Simulation summary

* trigonal HfTi$_{4}$Se$_{5}$Te$_{5}$ in P3m1: rev-vdW-DF2 electronic DOS in a window of about ±0.4 eV centered on the Fermi energy 0.492 states/eV per atom
* CrPt in P4/mmm, -3% uniaxial strain along [001], other dimensions held: LDA electronic DOS in a window of about ±0.4 eV centered on the Fermi energy 1.051 states/eV per atom, highest spin magnetic moment among all atomic sites 1.490 μB [observed: unstrained CrPt (CuAu (L1_0) type, P4/mmm): ordered moment 2.24 μB (for Cr, 298 K, neutron diffraction)]
* Fe3Co2Ni7 in C2, -2% biaxial strain in the (001) plane: mBEEF electronic DOS in a window of about ±0.4 eV centered on the Fermi energy 0.512 states/eV per atom, near-E$_{F}$ spin polarization -47.84 %, highest spin magnetic moment among all atomic sites 3.024 μB
* monoclinic Mo$_{2}$Ru$_{7}$Co$_{3}$ in Pm, +6.75% shear, axes [100] and [010]: HSE06 electronic DOS in a window of about ±0.4 eV centered on the Fermi energy 0.568 states/eV per atom, near-E$_{F}$ spin polarization -4.64 %, highest spin magnetic moment among all atomic sites 2.070 μB
* tetragonal Ru$_{7}$GeSi$_{6}$ in P4/mmm: vdW-DF2 electronic DOS in a window of about ±0.4 eV centered on the Fermi energy 0.178 states/eV per atom
* monoclinic TiTa$_{2}$NbS$_{8}$ in P2/m, +3.6% shear, axes [100] and [001]: r2SCAN-L electronic DOS in a window of about ±0.4 eV centered on the Fermi energy 0.497 states/eV per atom
* tetragonal Mn$_{2}$AlSi in I4/mmm, collinear AFM, moments changing sign from one (110) plane to the next: PBEsol electronic DOS in a window of about ±0.4 eV centered on the Fermi energy 0.936 states/eV per atom, highest spin magnetic moment among all atomic sites 1.348 μB, ΔE vs. FM start 6.98 meV per Mn atom
* Sc2Zn3Si in Fmmm: r2SCAN electronic DOS in a window of about ±0.4 eV centered on the Fermi energy 0.511 states/eV per atom
* HfRh in Pmma: PBEsol electronic DOS in a window of about ±0.4 eV centered on the Fermi energy 0.831 states/eV per atom, maximum zone-centre vibrational frequency of the computational cell 163.4 cm^-1
* tetragonal SrCu$_{4}$Sn$_{2}$ in I4/mcm: r2SCAN electronic DOS in a window of about ±0.4 eV centered on the Fermi energy 0.277 states/eV per atom
* tetragonal FePt$_{4}$PdSb in P4/mmm: PBEsol electronic DOS in a window of about ±0.4 eV centered on the Fermi energy 0.602 states/eV per atom, highest spin magnetic moment among all atomic sites 3.294 μB, magnetocrystalline anisotropy constant K (K > 0 for an easy axis) -1.115 MJ/m³, m$_{L}$ (most magnetic element) 0.063 μB
* cubic SrCu$_{7}$O$_{12}$ in Im$\bar{3}$: PBEsol (remark: doubtful) electronic DOS in a window of about ±0.4 eV centered on the Fermi energy 0.640 states/eV per atom
* rhombohedral Bi$_{2}$Sn$_{3}$As$_{6}$ in R3m: PBEsol electronic DOS in a window of about ±0.4 eV centered on the Fermi energy 0.282 states/eV per atom
* monoclinic La$_{3}$Au$_{3}$Al$_{4}$Ga$_{2}$ in Cm, +5.4% shear, axes [001] and [010]: PBEsol electronic DOS in a window of about ±0.4 eV centered on the Fermi energy 0.518 states/eV per atom, strain energy per atom 5.536 meV per atom, shear stress component 1.495 GPa
* TiNi3Ge2 in P63/mmc, -2.4% uniaxial strain along [0001]: PBEsol electronic DOS in a window of about ±0.4 eV centered on the Fermi energy 0.681 states/eV per atom, strain energy per atom 5.500 meV per atom, uniaxial normal stress (compression negative) -5.813 GPa
* tetragonal CaTaNbRu$_{3}$ in I4/mmm: HSE06 electronic DOS in a window of about ±0.4 eV centered on the Fermi energy 0.363 states/eV per atom
* monoclinic C$_{26}$H$_{12}$Br$_{4}$FeO$_{2}$S$_{12}$ in C2/c: r2SCAN electronic DOS in a window of about ±0.4 eV centered on the Fermi energy 0.091 states/eV per atom, near-E$_{F}$ spin polarization -26.39 %, highest spin magnetic moment among all atomic sites 3.843 μB
* Cd4La3CePd8 in R-3m: MS-B86bl electronic DOS in a window of about ±0.4 eV centered on the Fermi energy 1.242 states/eV per atom
* tetragonal Sc$_{2}$Ni$_{9}$Ga in P4/mmm, -2.4% (001) biaxial strain: HSEsol (remark: doubtful: the cells may be in different spin or electronic states, so their differences needn't come from the stated change) electronic DOS in a window of about ±0.4 eV centered on the Fermi energy 0.293 states/eV per atom, near-E$_{F}$ spin polarization -51.69 %, highest spin magnetic moment among all atomic sites 0.535 μB, strain energy per atom 18.53 meV per atom, average of the two in-plane principal stresses (tension taken as positive) -5.922 GPa
* orthorhombic Fe$_{11}$Si in Cmmm: r2SCAN electronic DOS in a window of about ±0.4 eV centered on the Fermi energy 0.589 states/eV per atom, near-E$_{F}$ spin polarization -42.04 %, highest spin magnetic moment among all atomic sites 2.721 μB
* orthorhombic HfRhGe in Pnma: vdW-DF2 electronic DOS in a window of about ±0.4 eV centered on the Fermi energy 0.627 states/eV per atom
* rhombohedral Zr$_{2}$Ti$_{5}$C$_{3}$N$_{4}$ in R3m, +2.4% (0001) biaxial strain: SCAN electronic DOS in a window of about ±0.4 eV centered on the Fermi energy 0.319 states/eV per atom
* C12H12Cl4AuN2 in P-1, at 2 GPa: LDA electronic DOS in a window of about ±0.4 eV centered on the Fermi energy 0.107 states/eV per atom
* Nb2 S1 Se1 Te2 in P3m1: TASK electronic DOS in a window of about ±0.4 eV centered on the Fermi energy 0.704 states/eV per atom